According to DFT-HSE06, Co2MgCa2 (space group Immm) (remark: doubtful: the run may have ended in a false, metastable or unconverged electronic or spin state) has an enthalpy of formation of 0.1 eV per atom.
At the PET-OMAD-S (machine-learned potential) level, Cu2V3Ta (space group C2/m) shows an arithmetic mean of the Voigt and Reuss shear moduli of 51.34 GPa, a Hill-averaged Young's modulus of 139.9 GPa, a largest normal-mode wavenumber at the simulation cell's Brillouin-zone center of 296.5 cm-1, a configurational energy (Amm2 ordering taken as zero) of -1.954 meV atom⁻¹, a VRH Poisson's ratio of 0.362 and an isotropic aggregate VP of 4.967 km/s.
At the PET-OMAD-S (machine-learned potential) level, CuAg (space group P4/mmm) (uniaxial ε_[100] = +2%, ε⊥ = 0) shows a strain energy of 3.085 meV atom⁻¹ and a σ_uniaxial (tensile > 0) of 3.395 GPa.
According to DD-r²SCANH, CsPdO6Br (space group P312) (+2.25% biaxial strain in the (11-20) plane) has a calculated bandgap energy of 3.8 eV.
At the r²SCAN+D3(BJ) level, vanadium(III) bromide (space group C2/m) shows a net spin moment of 0.5 μB per atom.
According to MS1, AlNi6Te2 (space group I4mm) has a calculated bandgap energy of 0.0 eV.
According to DFT-r2SCAN, Hf2MnCo3 (space group R-3m) (-0.5% biaxial strain in the (0001) plane) (remark: doubtful) has an orbital moment of the most magnetic element of 0.003 μ_B, a strain energy of 0.756 meV atom⁻¹ and a ⟨σ∥⟩ (tension positive) of -1.732 GPa.
According to DFT-PBEsol, CoIr2V (space group Pmmn) has an enthalpy of formation of -0.4 eV per atom.
According to rVV10, CAl4Br6O (space group R3m) has a lowest Γ-point phonon frequency excluding acoustic modes (imaginary reported as negative) of -82.01 cm-1.
According to DFT-HSE06, CrAlF6 (space group Fm-3m) has a highest spin moment of any atom of 2.841 μ_B.
At the PET-OMAD-S (machine-learned potential) level, Ag2MgSiTe4 (space group I-42m) shows a lowest Γ-point phonon frequency excluding acoustic modes (imaginary reported as negative) of 33.32 cm-1.
At the DFT-r2SCAN level, Ir5Ni (space group Cmmm) (+1% (001) biaxial strain) shows a calculated bandgap energy of 0.0 eV.
At the HSE12s level, CdAg2GeSe3Te (space group Cm) (under uniaxial strain of +1% in the [100] direction) shows a calculated bandgap energy of 0.8 eV.
At the PBEsol+DMFT level, 3R-Nb2CS2 (under uniaxial strain of +0.8% in the [11-20] direction) shows a highest long-lived on-site d-electron moment in the paramagnetic (PM) phase of 0.055 μ_B, a max. d-shell μ_inst of 1.662 μ_B and a quasiparticle mass renormalization of 1.046.
At the rVV10 level, C5H4N2O3Se2 (space group P-1) shows a calculated bandgap energy of 2.0 eV.
At the SevenNet-l3i5 (machine-learned potential) level, Zr3CrAl3Si2 (space group P-62m) shows an incompressibility of 126 GPa.
According to optB88-vdW, BiAgRbCs (space group Amm2) has an enthalpy of formation of -0.5 eV per atom.
According to HSE06+D3, CdClI (space group P-1) has a calculated bandgap energy of 3.5 eV.
At the DFT-r2SCAN level, CuPt (space group C2) (under biaxial strain of -3.6% in the (100) plane, other dimensions fixed) (remark: doubtful: the k-mesh, or the interpolation on it, may be too coarse) shows an average DOS within approximately ±0.2 eV of the Fermi level of 0.572 states/eV per atom.
At the DFT-r2SCAN level, Pt5Ag3 (space group Amm2) (+1% biaxial strain in the (001) plane) shows a distance from silver to the furthest atom in its first coordination sphere of 2.944 angstrom and a strain component in the direction normal to (001) of -0.987 %.
According to vdW-DF2, barium stannate (space group R-3) (at 10 GPa) has an average electron effective mass of 0.38 m₀. As measured, BaSnO3 (cubic perovskite, Pm-3m) has an electron mass of 0.36 m_e (film, 7.6e+20 carriers per cm³, heavily n-type doped, nonparabolic band).
At the DFT-HSE06 level, PbZrSr2O6 (space group I4/m) (at the lattice parameters of Sr2ZrRuO6) shows a calculated min. direct gap of 4.814 eV.
According to MS-B86bl, YLaCN2O2 (space group P3m1) (remark: doubtful: the cell isn't fully relaxed) has a mean atomic volume of 16 Å³ per atom.
At the DFT-r2SCAN level, Al4Pt2Ti (space group R-3m) (-0.75% (11-20) biaxial strain) shows a net spin moment of 0.1 μB per atom.